With EAM (force field), we obtain for WTa3 (P4/mmm) a bulk modulus of 217 GPa.